First-principles data

| formula | system | method | remark | result |
|---|---|---|---|---|
| amorphous Si3N4 film surface with NH2 and NH site densities of 4.3 and 4.3 nm⁻², respectively | bis(ethylbenzene)molybdenum adsorbed, 1.16 nm² cell | transition-state theory on ωB97M-V//r²SCAN+rVV10 | not checked against measurements; a structure isn't fully relaxed; crowded by its periodic images; one patch of a glass that a learned potential made; the slab has a lower form | Arrhenius activation energy of molecular desorption at 250 °C 1.07 eV; base-10 logarithm of the rate constant for desorption of the intact molecule in s⁻¹ at 150 °C 5.2; base-10 logarithm of the rate constant for desorption of the intact molecule in s⁻¹ at 250 °C 7.6; base-10 logarithm of the rate constant for desorption of the intact molecule in s⁻¹ at 350 °C 9.3; base-10 logarithm of the rate constant for desorption of the intact molecule in s⁻¹ at 450 °C 10.4 |
| a-SiO2 (4.1 OH/nm²) | (ethylcyclopentadienyl)(pyrrolyl)ruthenium adsorbed on a full inhibitor layer of acetic acid (bound by AcOH + OH* → C2H3O2* + H2O; 3.4 per nm²), less one molecule per cell,, 1.45 nm² cell | transition-state theory on r²SCAN+rVV10 | not checked against measurements; one patch of a glass that a learned potential made; the slab has a lower form; with estimated vibrations | Arrhenius activation energy of molecular desorption at 250 °C 0.90 eV; log10 of the desorption prefactor of the molecularly adsorbed species in s⁻¹ at 250 °C 18.0; base-10 logarithm of the rate constant for desorption of the intact molecule in s⁻¹ at 150 °C 7.2; base-10 logarithm of the rate constant for desorption of the intact molecule in s⁻¹ at 250 °C 9.3; base-10 logarithm of the rate constant for desorption of the intact molecule in s⁻¹ at 350 °C 10.6 |
| clean W(110) | HfCl4 adsorbed on a full inhibitor layer of p-toluidine (bound by toluidine → C7H8N* + ½ H2; 2.0 per nm²), 1.48 nm² cell | transition-state theory on optB88-vdW//r²SCAN+rVV10 | not checked against measurements; with estimated vibrations | Arrhenius activation energy of molecular desorption at 250 °C 1.25 eV; base-10 logarithm of the rate constant for desorption of the intact molecule in s⁻¹ at 150 °C 3.4; base-10 logarithm of the rate constant for desorption of the intact molecule in s⁻¹ at 250 °C 6.2; base-10 logarithm of the rate constant for desorption of the intact molecule in s⁻¹ at 350 °C 8.2 |
| clean Ru(0001) | tetrakis(dimethylamido)hafnium adsorbed on a full inhibitor layer of thiophene (bound by thiophene → C4H4S*; 2.5 per nm²), 1.57 nm² cell | transition-state theory on r²SCAN+rVV10 | not checked against measurements; with estimated vibrations | Arrhenius activation energy of molecular desorption at 250 °C 1.12 eV; log10 of the desorption prefactor of the molecularly adsorbed species in s⁻¹ at 250 °C 23.6; base-10 logarithm of the rate constant for desorption of the intact molecule in s⁻¹ at 150 °C 10.2; base-10 logarithm of the rate constant for desorption of the intact molecule in s⁻¹ at 250 °C 12.8 |
| amorphous Al2O3 with 7.2 OH per nm² | Mo(CO)6 adsorbed on a full inhibitor layer of 2,2,6,6-tetramethyl-3,5-heptanedione (enol) (bound by Hthd + OH* → C11H19O2* + H2O; 1.8 per nm²), less one molecule per cell,, 1.11 nm² cell | transition-state theory on r²SCAN+rVV10 | not checked against measurements; one patch of a glass that a learned potential made; the slab has a lower form; with estimated vibrations | Arrhenius activation energy of molecular desorption at 250 °C 0.64 eV; log10 of the desorption prefactor of the molecularly adsorbed species in s⁻¹ at 250 °C 16.4; base-10 logarithm of the rate constant for desorption of the intact molecule in s⁻¹ at 150 °C 8.8; base-10 logarithm of the rate constant for desorption of the intact molecule in s⁻¹ at 250 °C 10.3; base-10 logarithm of the rate constant for desorption of the intact molecule in s⁻¹ at 350 °C 11.3 |
| a-HfO2 (6.7 OH/nm²) | dichlorobis(cyclopentadienyl)hafnium adsorbed on a full inhibitor layer of bis(dimethylamino)dimethylsilane (bound by SiMe2(NMe2)2 + H* → SiC4H12N* + C2H7N; 1.7 per nm²), less one molecule per cell,, 1.19 nm² cell | transition-state theory on rev-vdW-DF2//r²SCAN+rVV10 | not checked against measurements; one patch of a glass that a learned potential made; with estimated vibrations | Arrhenius activation energy of molecular desorption at 250 °C 1.06 eV; base-10 logarithm of the rate constant for desorption of the intact molecule in s⁻¹ at 150 °C 4.9; base-10 logarithm of the rate constant for desorption of the intact molecule in s⁻¹ at 250 °C 7.4; base-10 logarithm of the rate constant for desorption of the intact molecule in s⁻¹ at 350 °C 9.0 |
| bare TiN(100) | MoO2Cl2 adsorbed on a full inhibitor layer of HCOOH (bound by HCOOH → CHO2* + ½ H2; 5.6 per nm²), less one molecule per cell,, 1.78 nm² cell | transition-state theory on r²SCAN+rVV10 | not checked against measurements; with estimated vibrations | Arrhenius activation energy of molecular desorption at 400 °C 2.34 eV; log10 of the desorption prefactor of the molecularly adsorbed species in s⁻¹ at 400 °C 19.1; base-10 logarithm of the rate constant for desorption of the intact molecule in s⁻¹ at 250 °C -3.5; base-10 logarithm of the rate constant for desorption of the intact molecule in s⁻¹ at 400 °C 1.6; base-10 logarithm of the rate constant for desorption of the intact molecule in s⁻¹ at 550 °C 4.7 |